First-principles data

Crystal & Symmetry & Functional & ΔH$_{f}$ [eV/atom] \\
\hline
LaAgBiF & P4/nmm & HSE06 & -1.8 \\
Ti$_{4}$Co$_{2}$AuIn$_{4}$ & P2/m & r2SCAN & -0.3 \\
Cd3ZnSTe3 & R3m & PBEsol & -0.4 \\
Ag$_{6}$Pd$_{2}$Sn$_{3}$Sb & Pmm2 & PBEsol & 0.1 \\